Within DFT-LDA, RuCuAl [Cmcm] is found to have an E_form of -0.15 eV/atom.

Within r2SCAN meta-GGA, Ta4Nb2C3 [P3m1] is found to have an E_form of -0.70 eV/atom.

Within PET-OMAD-S (machine-learned potential), BaCaZnAu2 [I-4m2] is found to have an E_form of -0.54 eV/atom.

Cd3Hg3S2Se4 [P3m1] was studied in PET-OMat-S (machine-learned potential), where its E_form equals -0.39 eV/atom.

CaSbS2Br [C2/m] was studied in r²SCAN+D3(BJ), where its E_form equals -1.44 eV/atom.

Within GGA-PBEsol, ScGaB2N4 [Cmmm] is found to have an E_form of 0.22 eV/atom.

SrPt3Sn2 [P6/mmm] was studied in TM, where its E_form equals -0.65 eV/atom.

LaCo2SiAs [I4mm] was studied in HSE06 hybrid DFT (remark: doubtful: the cell isn't fully relaxed), where its E_form equals -0.74 eV/atom.

Ba2PbS3 [P-3m1] was studied in r²SCAN+SOC, where its E_form equals -1.80 eV/atom.

Hf4PdGa [I422] was studied in PET-MAD-S 1.6 (machine-learned potential), where its E_form equals -0.46 eV/atom.

SrSnSeTe [Pmm2] was studied in HSE06 hybrid DFT, where its E_form equals -1.17 eV/atom.

Ti6PtGa [Pm-3] was studied in r2SCAN meta-GGA, where its E_form equals -0.52 eV/atom.

Within mBEEF, Hg2GeSiSb4 [I-4] is found to have an E_form of 0.04 eV/atom.

AgI3 [R-3m] was studied in r2SCAN meta-GGA, where its E_form equals -0.31 eV/atom.

Mg3IrNi2In3 [P-62m] was studied in optPBE-vdW, where its E_form equals -0.19 eV/atom.

Within HSE06 hybrid DFT, TaVGe [P4/nmm] (remark: doubtful: it includes the strain energy of another functional's geometry) is found to have an E_form of -0.53 eV/atom.

Sc2GaP [Cmcm] was studied in r²SCAN+D3(BJ), where its E_form equals -1.22 eV/atom.

CaIn2SnO6 [R3] was studied in DFT-LDA, where its E_form equals -2.24 eV/atom.

ScBiSbInO6 [R3] was studied in r2SCAN meta-GGA, where its E_form equals -2.04 eV/atom.

HfZnNiAl [P63mc] was studied in HSE06 hybrid DFT, where its E_form equals -0.47 eV/atom.

Within r2SCAN meta-GGA, La2CoGaSb [P4/mmm] is found to have an E_form of -0.75 eV/atom.

Sn2GeSi5 [Cmm2] was studied in r2SCAN meta-GGA, where its E_form equals 0.11 eV/atom.

Ag4Zn [Immm] was studied in DFT-LDA (remark: doubtful: it includes the strain energy of another functional's geometry), where its E_form equals 0.01 eV/atom.

hexagonal YPdAl [P-62m] was studied in r2SCAN meta-GGA, where its E_form equals -0.92 eV/atom.

YIrH6 [R-3m] was studied in rVV10, where its E_form equals -0.45 eV/atom.

Zn2GeO4 [Cmmm] was studied in HSE06 hybrid DFT, where its E_form equals -1.53 eV/atom.

Within HSE06 hybrid DFT, TaW3N4 [Amm2] (remark: doubtful: it includes the strain energy of another functional's geometry) is found to have an E_form of -0.33 eV/atom.

Within HSE06 hybrid DFT, Si3Te4 [R-3m] (remark: doubtful: it includes the strain energy of another functional's geometry) is found to have an E_form of 0.12 eV/atom.

Experiment gives CoAl4 (phase not stated) a formation enthalpy of -38.5 kcal/mol (298 K). CoAl4 [I4/mmm] was studied in MS1, where its E_form equals -0.26 eV/atom.

Within r2SCAN meta-GGA, KAgZnSeS [P-1] is found to have an E_form of -0.85 eV/atom.

ScIn3N4 [P-43m] was studied in MACE-MPA-0 (machine-learned potential), where its E_form equals -0.36 eV/atom.

calcite LuBO3 [R-3c] was studied in HSE06 hybrid DFT, where its E_form equals -3.24 eV/atom.